DFT results

At the transition-state theory on r2SCAN+rVV10 level, the reaction Si-H + CH3OH → Si-OCH3 + H2 of one molecule with one Si-H bond in hydrogenated amorphous silicon, with 10% H (modelled as H12Si108) (at one 1.5 Å bond picked as typical, with the attacked Si bonded to H at 1.50, Si at 2.33, Si at 2.35 and Si at 2.48 Å, and the leaving H to 1 Si) (remark: not checked against measurements; a learned potential made the glass; other bonds change too; some cells of the glass have a lower form; the highest of 2 saddles; no tunnelling or back reaction) shows a log10 of the rate per bond in s⁻¹ (in equilibrium with the gas at 1 bar, 400 °C) of -12.8 and a log10 of the rate per bond in s⁻¹ (in equilibrium with the gas at 1 bar, 900 °C) of -5.6.
According to transition-state theory on r2SCAN+rVV10, the reaction Si-O + NH3 → Si-NH2 + H-O of one molecule with one Si-O bond in densified amorphous SiO$_2$ network (at one Si–O–Si linkage of 138°, 1.63 Å breaking bond selected for a low-energy final state, target Si bonded to 4 O, leaving O to 2 Si) (remark: not checked against measurements; the glass is a bond-switching model; other bonds change too; no tunnelling or back reaction) has a log10 of the rate per bond in s⁻¹ (in equilibrium with the gas at 1 bar, 400 °C) of -4.8 and a log10 of the rate per bond in s⁻¹ (in equilibrium with the gas at 1 bar, 900 °C) of -0.8.
At the transition-state theory on r2SCAN+rVV10 level, the reaction Ga-O + NH3 → Ga-NH2 + H-O of one molecule with one Ga-O bond in amorphous InGaZnO$_4$ network (for a representative 1.84 Å bond between the Ga under attack (bound to 4 O) and the leaving-group O (bound to 2 Ga and 1 Zn, at 118° and 122° to the bond)) (remark: not checked against measurements; a learned potential made the glass; other bonds change too; the search is unsure in glasses with a metal; rough, as the saddle's unstable mode wasn't resolved; the attacked bond doesn't fully break; no tunnelling or back reaction) shows a log10 of the rate per bond in s⁻¹ (in equilibrium with the gas at 1 bar, 400 °C) of -11.2 and a log10 of the rate per bond in s⁻¹ (in equilibrium with the gas at 1 bar, 900 °C) of -4.3.